Relaxed structures from a DFT study of As on In's site at the In core of the 90° Shockley partial in InP (F-43m)

They can include metastable forms and reference structures, such as a clean host or a free molecule. Learned potentials proposed many of the starting structures, and made any amorphous part.

The defect in the dipole's cell (AsIn287P288), relaxed in r2SCAN:
576
Lattice="20.4103 -20.5032 0.021 22.9027 20.5032 -0.0398 0 0 16.707" pbc="T T T"
P 21.248 -17.519 0.017
In 23.654 -16.66 0.033
P 23.513 -14.1 0.018
In 18.699 -13.239 0.011
In 25.892 -13.196 0.01
P 11.415 -10.667 0.02
P 25.872 -10.649 0.013
In 21.086 -9.821 0.008
In 28.282 -9.834 0.023
P 21.136 -7.261 0.002
P 28.304 -7.275 0.018
In 8.943 -6.376 0.015
In 23.543 -6.392 0.006
In 30.702 -6.436 0.032
P 30.783 -3.869 0.014
P 37.692 -3.938 0.002
P 8.844 -3.825 0.015
P 23.696 -3.832 -0.004
In 3.968 -2.976 0.005
In 26.102 -2.953 -0.006
In 1.111 0.427 0.001
In 8.196 0.408 0.007
P 36.88 2.934 -0.006
P 22.067 2.993 -0.012
In 17.354 3.877 -0.014
In 24.482 3.87 -0.012
P 10.255 6.369 0.021
P 17.413 6.424 0.019
P 24.592 6.424 -0.004
P 31.88 6.363 0.039
In 12.642 7.217 0.001
In 19.805 7.271 0.004
In 27.012 7.268 0.002
In 34.304 7.254 -0.007
P 12.642 9.765 0.003
P 19.829 9.823 0.009
P 27.047 9.828 -0.005
In 15.033 10.608 0.041
In 22.225 10.689 -0.006
In 29.466 10.683 0.008
P 22.179 13.247 -0.013
P 29.433 13.244 -0.016
In 17.387 14.015 0
In 24.584 14.105 -0.02
In 19.637 17.488 -0.03
P 3.536 -0.437 0.06
In 14.629 0.506 0.099
In 31.866 3.784 0.113
P 15.002 13.16 0.094
In 33.186 -3.092 0.292
P 33.935 -0.619 0.904
In 12.136 0.449 1.256
P 36.008 -0.633 1.745
P 12.758 -3.728 1.909
In 12.676 -6.302 2.023
In 15.284 -2.93 2.043
P 30.056 -0.496 2.008
In 40.847 0.445 2.039
In 25.394 0.451 1.992
P 11.407 2.752 1.979
In 13.689 3.82 2.012
In 6.837 3.919 2.043
In 23.222 17.507 2.048
P 22.84 20.054 2.043
P 17.63 -17.509 2.089
In 20.042 -16.649 2.095
P 19.911 -14.096 2.096
P 27.077 -14.046 2.089
In 15.029 -13.267 2.098
In 22.316 -13.237 2.099
P 15.035 -10.689 2.091
P 22.283 -10.681 2.093
P 29.452 -10.703 2.11
In 31.855 -9.906 2.099
In 10.214 -9.762 2.115
In 17.463 -9.826 2.095
In 24.68 -9.814 2.099
P 31.843 -7.367 2.102
P 17.519 -7.26 2.093
P 24.719 -7.259 2.092
P 10.232 -7.178 2.099
In 19.944 -6.403 2.092
In 27.119 -6.415 2.093
P 27.229 -3.857 2.079
P 5.231 -3.803 2.106
P 20.104 -3.844 2.09
In 36.515 -3.147 2.105
In 22.526 -2.963 2.08
In 29.625 -3.037 2.097
In 7.659 -2.902 2.146
P 15.935 -0.449 2.098
P 22.957 -0.424 2.055
In 4.784 0.437 2.122
In 18.298 0.424 2.102
P 4.464 2.992 2.1
P 18.496 2.981 2.079
P 25.707 2.998 2.063
In 35.546 3.722 2.08
In 28.161 3.829 2.074
In 20.888 3.853 2.082
P 35.506 6.318 2.069
P 13.779 6.382 2.112
P 20.995 6.41 2.089
P 28.239 6.396 2.083
In 16.182 7.214 2.107
In 30.673 7.243 2.133
In 9.07 7.252 2.097
In 23.395 7.282 2.087
P 16.221 9.77 2.124
P 23.431 9.842 2.085
P 30.703 9.824 2.096
In 18.611 10.639 2.099
In 25.842 10.703 2.083
P 18.576 13.196 2.098
P 25.812 13.265 2.072
In 20.961 14.076 2.078
In 28.23 14.137 2.075
P 20.835 16.634 2.059
In 34.224 -6.548 2.228
P 7.242 -0.352 2.232
P 33.034 2.886 2.251
P 34.167 -4.008 2.412
In 32.358 0.417 2.653
P 12.334 -0.431 3.762
In 28.837 0.432 4.04
In 37.086 0.426 3.993
P 13.864 -7.187 4.145
In 11.665 -2.879 4.075
P 26.453 -0.433 4.131
P 39.563 -0.443 4.056
In 1.135 0.432 4.146
P 14.896 2.96 4.102
P 36.851 2.969 4.149
In 39.292 3.837 4.13
As 10.276 4.097 4.075
P 24.439 16.651 4.141
In 19.636 17.52 4.134
P 21.241 -17.518 4.179
In 23.64 -16.652 4.184
P 16.275 -14.107 4.18
P 23.501 -14.1 4.189
In 18.696 -13.248 4.181
In 25.89 -13.235 4.19
P 11.42 -10.678 4.195
P 18.677 -10.689 4.177
P 25.848 -10.686 4.188
In 28.244 -9.861 4.185
In 13.835 -9.769 4.17
In 21.089 -9.829 4.182
P 21.142 -7.271 4.175
P 28.246 -7.32 4.183
In 30.661 -6.591 4.195
In 16.315 -6.369 4.177
In 23.544 -6.398 4.177
In 9.033 -6.23 4.189
P 30.644 -4.067 4.17
P 37.702 -3.913 4.207
P 16.439 -3.807 4.174
P 23.69 -3.842 4.167
P 9.08 -3.624 4.194
In 3.94 -2.983 4.181
In 18.904 -2.967 4.171
In 26.094 -2.979 4.165
P 3.54 -0.439 4.167
P 19.38 -0.439 4.228
In 14.715 0.389 4.16
In 21.804 0.438 4.176
P 22.083 2.99 4.163
P 29.358 2.952 4.185
P 8.033 3.237 4.199
In 17.285 3.819 4.156
In 24.5 3.861 4.155
P 17.389 6.378 4.185
P 24.61 6.423 4.166
P 31.877 6.355 4.244
In 19.785 7.243 4.174
In 34.308 7.239 4.165
In 12.599 7.256 4.19
In 27.03 7.286 4.167
P 12.618 9.801 4.187
P 19.818 9.8 4.181
P 27.077 9.855 4.165
In 15.03 10.592 4.216
In 22.213 10.675 4.173
In 29.499 10.74 4.174
P 22.172 13.233 4.165
P 29.51 13.322 4.157
In 17.386 14.031 4.191
In 24.574 14.095 4.158
In 8.39 0.643 4.321
In 31.851 3.776 4.334
P 10.153 6.533 4.303
P 15.019 13.136 4.27
In 32.931 -3.126 4.491
P 32.26 -0.635 5.128
In 10.869 0.643 5.525
P 30.182 -0.628 5.952
P 36.125 -0.503 6.139
In 40.819 0.43 6.145
P 11.28 3.169 6.057
P 20.112 -3.85 6.249
In 29.588 -3.121 6.243
In 7.622 -2.888 6.244
In 25.369 0.465 6.248
P 4.413 2.998 6.248
P 18.472 2.972 6.244
In 20.878 3.839 6.245
In 13.753 3.882 6.161
In 28.129 3.861 6.246
P 25.807 13.251 6.243
In 28.222 14.12 6.238
P 20.834 16.651 6.227
In 23.223 17.523 6.226
P 22.85 20.073 6.19
P 17.606 -17.52 6.26
In 20.025 -16.663 6.265
P 19.9 -14.106 6.272
P 27.044 -14.023 6.316
In 15.072 -13.224 6.269
In 22.305 -13.247 6.278
P 15.054 -10.659 6.255
P 22.275 -10.689 6.274
P 29.424 -10.59 6.314
In 31.851 -9.87 6.303
In 10.216 -9.761 6.28
In 17.48 -9.817 6.264
In 24.672 -9.82 6.275
P 17.534 -7.259 6.251
P 24.707 -7.268 6.27
P 31.846 -7.33 6.308
P 10.233 -7.174 6.274
In 19.957 -6.405 6.262
In 27.108 -6.441 6.275
In 12.676 -6.302 6.257
P 27.194 -3.888 6.265
P 5.212 -3.826 6.258
P 12.754 -3.721 6.253
In 36.509 -3.051 6.278
In 22.533 -2.974 6.258
In 15.259 -2.919 6.284
P 7.014 -0.387 6.258
P 22.967 -0.437 6.26
In 4.635 0.436 6.285
In 18.125 0.425 6.293
P 25.69 3.01 6.254
In 35.639 3.845 6.28
In 6.776 3.941 6.294
P 13.816 6.429 6.254
P 20.99 6.4 6.259
P 28.23 6.421 6.264
P 35.556 6.405 6.255
In 16.219 7.242 6.275
In 23.394 7.269 6.252
In 30.661 7.272 6.308
P 16.232 9.791 6.303
P 23.43 9.83 6.257
P 30.7 9.846 6.27
In 18.626 10.644 6.269
In 25.842 10.69 6.253
P 18.59 13.196 6.27
In 20.969 14.092 6.25
In 34.238 -6.53 6.372
P 15.666 -0.384 6.384
P 33.22 2.941 6.433
In 8.991 7.39 6.365
P 34.193 -3.986 6.489
In 33.847 0.465 6.825
P 10.604 -0.382 7.93
In 11.279 -2.867 8.22
In 29.138 0.44 8.194
In 37.363 0.403 8.171
P 13.899 -7.234 8.32
In 16.34 -6.4 8.343
P 16.494 -3.848 8.33
P 23.701 -3.834 8.349
In 18.937 -2.988 8.343
In 26.107 -2.955 8.348
P 19.374 -0.454 8.329
P 39.748 -0.455 8.28
P 26.655 -0.428 8.26
In 1.113 0.428 8.349
In 8.208 0.417 8.346
In 21.775 0.443 8.323
P 36.88 2.936 8.347
P 7.912 2.992 8.347
P 22.068 2.992 8.337
P 29.393 2.982 8.313
P 14.942 3.111 8.279
In 10.245 3.941 8.274
In 17.333 3.893 8.319
In 24.484 3.87 8.339
In 39.296 3.85 8.324
P 24.594 6.426 8.348
In 34.306 7.255 8.347
P 27.053 9.835 8.348
In 22.231 10.693 8.345
P 22.183 13.252 8.339
P 29.447 13.262 8.336
In 24.588 14.108 8.332
P 24.458 16.665 8.313
In 19.64 17.492 8.323
P 21.228 -17.52 8.353
In 23.627 -16.654 8.357
P 16.28 -14.095 8.362
P 23.491 -14.095 8.374
In 18.7 -13.241 8.364
In 25.86 -13.177 8.391
P 11.416 -10.665 8.374
P 18.677 -10.681 8.357
P 25.861 -10.63 8.375
In 13.844 -9.802 8.35
In 21.09 -9.824 8.363
In 28.253 -9.768 8.404
P 21.142 -7.264 8.356
P 28.294 -7.223 8.382
In 23.549 -6.395 8.362
In 30.705 -6.426 8.388
In 8.957 -6.342 8.362
P 30.785 -3.859 8.369
P 37.694 -3.931 8.355
P 8.861 -3.781 8.351
In 3.968 -2.972 8.355
P 3.54 -0.433 8.403
P 17.427 6.437 8.361
P 31.882 6.365 8.393
P 10.237 6.48 8.367
In 12.648 7.26 8.35
In 19.82 7.277 8.35
In 27.016 7.273 8.354
P 12.642 9.799 8.355
P 19.835 9.83 8.359
In 15.039 10.626 8.394
In 29.473 10.697 8.359
P 15.005 13.175 8.447
In 17.391 14.024 8.354
In 14.553 0.585 8.512
In 31.869 3.786 8.468
In 33.188 -3.085 8.645
P 33.937 -0.615 9.258
In 12.063 0.595 9.773
P 36.01 -0.629 10.099
P 12.754 -3.71 10.25
In 25.4 0.451 10.342
P 11.416 3.039 10.323
P 17.63 -17.509 10.442
In 20.042 -16.65 10.447
P 27.07 -14.047 10.445
P 15.038 -10.692 10.443
In 17.466 -9.831 10.447
P 17.524 -7.267 10.443
P 10.231 -7.167 10.448
In 19.948 -6.408 10.445
In 12.674 -6.29 10.367
P 20.11 -3.848 10.44
P 27.228 -3.847 10.443
In 22.531 -2.964 10.432
In 15.283 -2.929 10.389
P 30.057 -0.494 10.364
P 15.917 -0.443 10.431
P 22.964 -0.426 10.4
In 18.288 0.426 10.442
In 40.852 0.446 10.392
P 4.382 2.979 10.428
P 18.484 2.985 10.408
P 25.709 2.999 10.415
In 35.549 3.722 10.436
In 28.163 3.831 10.426
In 6.737 3.911 10.409
In 13.778 3.939 10.379
In 20.881 3.854 10.424
P 35.507 6.318 10.423
P 20.996 6.411 10.44
P 28.24 6.399 10.436
P 13.833 6.472 10.45
In 23.397 7.282 10.439
P 23.432 9.842 10.437
P 30.704 9.829 10.448
In 25.843 10.702 10.435
P 25.812 13.264 10.425
In 20.97 14.085 10.431
In 28.229 14.134 10.428
P 20.84 16.642 10.412
In 23.227 17.512 10.402
P 22.846 20.058 10.394
P 19.906 -14.097 10.453
In 15.031 -13.27 10.452
In 22.309 -13.239 10.464
P 22.281 -10.682 10.453
P 29.439 -10.663 10.465
In 31.855 -9.898 10.461
In 10.213 -9.754 10.465
In 24.675 -9.809 10.468
P 31.844 -7.359 10.458
P 24.718 -7.255 10.454
In 27.114 -6.402 10.47
P 5.226 -3.809 10.456
In 36.517 -3.143 10.459
In 29.627 -3.035 10.455
In 7.652 -2.907 10.485
In 4.791 0.434 10.47
In 30.674 7.247 10.485
In 9.05 7.3 10.453
In 16.238 7.259 10.454
P 16.241 9.805 10.476
In 18.631 10.659 10.451
P 18.584 13.212 10.451
In 34.226 -6.541 10.583
P 7.248 -0.368 10.562
P 33.037 2.887 10.606
P 34.168 -4.002 10.767
In 32.359 0.418 11.009
P 12.332 -0.427 12.16
In 37.089 0.426 12.348
In 11.652 -2.889 12.418
P 39.568 -0.439 12.41
In 28.837 0.433 12.395
P 14.92 2.968 12.447
In 10.264 3.934 12.44
P 21.229 -17.521 12.538
In 23.627 -16.659 12.548
P 16.275 -14.108 12.536
P 23.503 -14.106 12.547
In 18.695 -13.251 12.54
P 11.418 -10.676 12.544
P 18.676 -10.691 12.534
P 25.85 -10.693 12.549
In 13.834 -9.77 12.519
In 21.087 -9.831 12.541
P 21.14 -7.272 12.532
P 13.863 -7.187 12.487
In 16.316 -6.375 12.522
In 23.541 -6.395 12.538
In 9.032 -6.232 12.543
P 30.643 -4.071 12.527
P 16.445 -3.815 12.511
P 23.689 -3.839 12.524
P 9.07 -3.626 12.544
In 3.942 -2.987 12.536
In 18.909 -2.969 12.518
In 26.092 -2.974 12.528
P 3.545 -0.444 12.516
P 26.452 -0.429 12.487
In 1.14 0.432 12.5
In 14.727 0.397 12.505
In 21.815 0.441 12.516
P 22.079 2.994 12.508
P 29.357 2.954 12.538
P 36.856 2.97 12.505
P 7.871 3.108 12.5
In 17.308 3.825 12.503
In 39.298 3.836 12.488
In 24.497 3.862 12.504
P 17.399 6.385 12.54
P 24.608 6.425 12.521
P 10.251 6.477 12.522
In 19.794 7.247 12.53
In 34.308 7.24 12.517
In 12.65 7.277 12.546
In 27.028 7.285 12.521
P 12.638 9.819 12.543
P 19.823 9.803 12.534
P 27.076 9.854 12.519
In 22.217 10.677 12.526
In 29.499 10.738 12.528
P 22.173 13.235 12.519
P 29.509 13.319 12.511
In 17.393 14.039 12.546
In 24.575 14.095 12.511
P 24.44 16.651 12.495
In 19.64 17.524 12.489
In 25.896 -13.245 12.555
In 28.25 -9.875 12.566
P 28.248 -7.331 12.55
In 30.66 -6.595 12.555
P 37.705 -3.907 12.561
P 19.395 -0.44 12.555
P 31.877 6.356 12.597
In 15.046 10.608 12.574
P 15.025 13.148 12.624
In 8.358 0.587 12.699
In 31.851 3.777 12.688
In 32.93 -3.128 12.847
P 32.258 -0.637 13.484
In 10.849 0.575 13.944
P 30.18 -0.63 14.306
P 36.124 -0.506 14.492
In 40.823 0.43 14.501
P 11.431 3.019 14.489
P 22.854 20.073 14.545
P 17.612 -17.519 14.621
In 20.034 -16.664 14.633
P 19.903 -14.107 14.631
In 22.31 -13.253 14.637
In 15.07 -13.223 14.623
P 15.05 -10.657 14.606
P 22.276 -10.693 14.631
P 29.452 -10.707 14.65
In 10.215 -9.764 14.633
In 17.477 -9.816 14.618
In 24.672 -9.824 14.631
P 17.529 -7.257 14.603
P 24.706 -7.271 14.627
P 10.231 -7.178 14.629
In 19.951 -6.401 14.615
In 27.109 -6.45 14.638
In 12.678 -6.312 14.602
P 27.193 -3.895 14.624
P 5.205 -3.841 14.615
P 20.108 -3.846 14.602
P 12.762 -3.732 14.589
In 29.586 -3.124 14.599
In 36.507 -3.055 14.633
In 22.529 -2.969 14.612
In 7.621 -2.918 14.615
In 15.271 -2.938 14.624
P 6.995 -0.431 14.643
P 22.962 -0.432 14.611
In 4.628 0.424 14.642
In 18.172 0.427 14.627
In 25.364 0.47 14.602
P 4.388 2.982 14.617
P 18.483 2.976 14.597
P 25.685 3.014 14.607
In 13.821 3.826 14.565
In 20.885 3.841 14.598
In 35.639 3.845 14.633
In 6.763 3.886 14.623
In 28.126 3.861 14.599
P 13.824 6.39 14.613
P 20.987 6.402 14.619
P 28.228 6.42 14.617
P 35.554 6.405 14.608
In 9.076 7.241 14.648
In 16.215 7.23 14.634
In 23.391 7.268 14.609
P 23.426 9.828 14.613
P 30.698 9.843 14.623
In 18.626 10.64 14.624
In 25.838 10.684 14.607
P 18.59 13.193 14.624
P 25.8 13.244 14.597
In 20.969 14.09 14.604
In 28.215 14.109 14.593
P 20.835 16.651 14.581
In 23.224 17.522 14.581
P 27.08 -14.068 14.651
In 31.852 -9.892 14.661
P 31.843 -7.349 14.665
In 34.234 -6.539 14.729
P 15.734 -0.412 14.685
In 30.66 7.27 14.661
P 16.234 9.782 14.658
P 34.191 -3.994 14.844
P 33.22 2.94 14.787
In 33.846 0.464 15.179
P 10.541 -0.52 16.267
In 29.133 0.439 16.548
In 37.361 0.401 16.524
In 11.275 -2.955 16.574
P 39.747 -0.458 16.633
P 26.648 -0.426 16.615
P 16.278 -14.094 16.716
P 18.673 -10.678 16.712
In 13.842 -9.802 16.703
P 13.896 -7.235 16.674
In 16.336 -6.399 16.697
P 16.492 -3.847 16.686
In 18.934 -2.983 16.697
P 19.378 -0.451 16.688
In 21.777 0.444 16.68
P 7.957 2.98 16.674
P 29.39 2.981 16.666
P 14.993 3.051 16.67
In 10.361 3.799 16.657
In 39.295 3.851 16.679
P 24.457 16.662 16.669
